DFT (r2SCAN) predicts that monoclinic Cu2HgS3SiTe (Cm, no. 8) has an rms vibrational amplitude of Cu in the b direction at 298 K of 0.132 Å and an rms vibrational amplitude of Hg in the b direction at 298 K of 0.185 Å.
r²SCAN + SOC gives Ti6FeRh (I4/mmm) an anisotropy constant K of -0.12 MJ/m³ and a magnetocrystalline anisotropy energy of -0.094 meV per magnetic atom.
DFT (r2SCAN) gives monoclinic AuLa6NPt2 (P2_1/c, no. 14) a Vzz(Au) of -14.0 ×10²¹ V/m², a quadrupole asymmetry parameter for gold of 0.65, a magnitude of CQ(Au) of 186 MHz and a position of the highest-frequency peak in the gold NQR spectrum of 99.2 MHz.
DFT (r2SCAN) gives Ir-193 Mossbauer data on orthorhombic CuHf4Ir (Cmmm, no. 65) an Ir Mössbauer ΔEQ of -1.35 mm/s, a Vzz(Ir) of -8.06 ×10²¹ V/m² and a quadrupole asymmetry parameter for iridium of 0.73.
DFT (r2SCAN) predicts that monoclinic Au6Mn2Pt (C2/m, no. 12) has a Vzz(Pt) of -6.48 ×10²¹ V/m² and a quadrupole asymmetry parameter for platinum of 0.71.
DFT (r2SCAN) gives monoclinic lutetium metaphosphate (Cc, no. 9) (for T = 300 K) a phonon frequency below which 90% of the heat is carried of 406 cm⁻¹.
r²SCAN+rVV10 predicts that Au-197 Mossbauer data on monoclinic Au2F8Mg (C2/m, no. 12) has an Au Mössbauer ΔEQ of -3.22 mm/s, a Vzz(Au) of -30.3 ×10²¹ V/m² and a quadrupole asymmetry parameter for gold of 0.09.
DFT (r2SCAN) predicts that γ-barium metaphosphate (for T = 600 K) has a phonon frequency below which 90% of the heat is carried of 887 cm⁻¹.
r²SCAN+rVV10 gives Au-197 Mossbauer data on orthorhombic AuNaTe3Th (Cmcm, no. 63) an Au Mössbauer ΔEQ of -0.51 mm/s, a Vzz(Au) of -4.64 ×10²¹ V/m² and a quadrupole asymmetry parameter for gold of 0.45.
r²SCAN+rVV10 with HSE06 band edges predicts that a PbI2/MgAl2Se4 van der Waals heterostructure has an Ec(PbI2) - Ec(MgAl2Se4) of -1.060 eV.
DFT (r2SCAN) gives rhombohedral CoIr3K4S8 (R-3m, no. 166) a Vzz(Ir) of 9.78 ×10²¹ V/m² and a quadrupole asymmetry parameter for iridium of 0.74.
DFT (r2SCAN) gives the interface between a-Ti0.9Zr0.1O2 and GaP (remark: a learned potential made the glass; this method failed its lab check) a gate insulator density ρ_ins of 3.494 g/cm³ and an insulator ε∞ of 4.691.
DFT (r2SCAN) predicts that lead molybdenum sulfide Chevrel phase has a DOS at the Fermi level (SOC included) of 0.43 per eV per atom.
r²SCAN with HSE06 band edges predicts that O incorporated on the F sublattice in monoclinic F5SrY (C2/c, no. 15) (Wyckoff 4e, x = 0, y = 0.88, z = 0.25) has a (3+/2+) thermodynamic transition level above the valence band edge of 0.80 eV.
r²SCAN+rVV10 gives monoclinic As2AuSb2 (C2/m, no. 12) a Vzz(Au) of 22.4 ×10²¹ V/m², a quadrupole asymmetry parameter for gold of 0.55, a magnitude of CQ(Au) of 297 MHz and a position of the highest-frequency peak in the gold NQR spectrum of 156 MHz.
DFT (r2SCAN) gives orthorhombic yttrium oxyfluoride (Pnma, no. 62) a coefficient of thermal expansion (CTE) in the a direction at 300 K of 10.0 10⁻⁶/K, a b-axis CTE at 300 K of 17.0 10⁻⁶/K and a coefficient of thermal expansion (CTE) in the c direction at 300 K of -0.4 10⁻⁶/K.